Computed values

Compound  Space group  Case  Method  Remark  Result
Pt₃Cu₅  #65  neutral copper-on-platinum antisite (CuPt) (next to 10 Cu and 2 Pt), Pt-rich environment, 32 atoms per supercell  PET-OMAD-S (machine-learned potential)  -  defect formation energy 0.33 eV
Be₂GeSiAs₂P₂  #1  -  r2SCAN meta-GGA  -  volume 18.2 Å³ per atom
Ca4Zn3Sn  R-3m  (10-10) surface, 6.0 Å film  HSE06 hybrid DFT  doubtful: it includes the strain energy of another functional's geometry  surface formation energy 0.72 J/m^2
Mg₂OS  #59  phosphorus substitutional on sulfur (PS), on 1 of 8 sublattice sites  r²SCAN+D3(BJ)-ATM  -  substitution energy 3.48 eV
Ti3V2C5  C2/m  (010) surface, 4.2 Å film  r²SCAN+rVV10  -  WF 3.79 eV
Mg₅Ni₃O₈  #166  -  BEEF-vdW  -  maximum atom-resolved spin moment 1.549 Bohr magnetons
TiSi2-type RuAl₂(001) surface  -  d_slab = 4.4 Å  optB86b-vdW  doubtful: it includes the strain energy of another functional's geometry  surface formation energy 2.08 J/m^2
Sr₅Ca₂  #12  -  PET-OMAD-S (machine-learned potential)  -  VRH shear modulus G 6.93 GPa; Young's modulus (Voigt–Reuss–Hill average) 17.67 GPa; ν (Hill average) 0.276; polycrystalline longitudinal elastic wave velocity vl 2.967 km s⁻¹; transverse acoustic velocity vT in polycrystalline form 1.650 km s⁻¹; Debye temperature from elastic constants 150.2 K
Ga₄BP₄Sb(112̄0) surface  #160  d_slab = 3.8 Å  DFT (PBEsol)  -  electron affinity 4.03 eV
In₄Ga₄PSb₇  #6  -  r2SCAN meta-GGA  -  length of lattice vector a 6.254 Å; cell length b 4.426 Å; unit-cell parameter c 17.69 Å
MgCd₂ZnTe₂S₂  #35  -  SCAN+rVV10  -  volume 27.3 Å³ per atom
Y3RhAl3Sn2  P31m  neutral Y interstitial, 27-atom cell, from the pure elements  r2SCAN meta-GGA  doubtful: a label or description may not fit the structure that was computed  defect formation energy 3.52 eV
Fr₅Br₂I₃(110) surface  #12  d_slab = 20.3 Å  r2SCAN meta-GGA  -  surface formation energy 0.19 J/m^2
Cd2OSe  Cmc21  (110) surface, 7.2 Å film  HSE06 hybrid DFT  doubtful: the cells may differ in a second way, such as a distortion that only some of them made, so their differences needn't come from the stated change  calculated band gap Eg 2.17 eV
RhCo  #10  -  DFT-LDA  -  net magnetization 0.84 μB per atom
Mg2TiIr5B2  P4/mbm  N substituting for B, 1 in 8  r2SCAN meta-GGA  -  substitution energy 3.73 eV
HfZr₂NbN₄(110) surface  #123  d_slab = 4.5 Å  HSE06 hybrid DFT  doubtful: it includes the strain energy of another functional's geometry  surface formation energy 1.49 J/m^2
AgGeSiP₃(010) surface  #8  d_slab = 7.5 Å  WC  -  electron affinity 5.03 eV
Mg₂ZnAs₂  #156  cadmium substitutional on zinc (CdZn), on 1 of 6 sublattice sites  DD-RSH-CAM  -  calculated widest band gap in the vicinity of the Fermi level 1.074 eV; calculated highest occupied to lowest unoccupied eigenvalue gap 1.074 eV
elpasolite Rb₂KNiF₆  -  barium substitutional on rubidium (BaRb), on 1 of 8 sublattice sites  r2SCAN meta-GGA  doubtful: the cells may be in different spin or electronic states, so their differences needn't come from the stated change  DOS within ~0.4 eV of EF 0.458 states/eV per atom; spin polarisation in the vicinity of the Fermi level -48.61 %; M_tot per cell 11 Bohr magnetons; maximum atom-resolved spin moment 2.118 Bohr magnetons
Ti2Ir2In  P4/mbm  neutral Ti vacancy, 30-atom cell  HSE06 hybrid DFT  -  DOS within ~0.4 eV of EF 0.523 states/eV per atom
In₃AlO₆  #187  neutral aluminum-on-indium antisite (AlIn) (5-fold site), cell size N_atoms = 30  HSE06 hybrid DFT  -  calculated widest band gap in the vicinity of the Fermi level 2.882 eV; calculated highest occupied to lowest unoccupied eigenvalue gap 2.882 eV
Hf₃TiBi₄  #59  nanosheet, 1-layer-thick film  rVV10  doubtful  DOS within ~0.2 eV of EF 0.687 states/eV per atom
Co₃Si  -  (100)-oriented film, about 8 Å thick, with nickel in place of the outermost cobalt  DFT (PBEsol)  -  net magnetization 0.45 μB per atom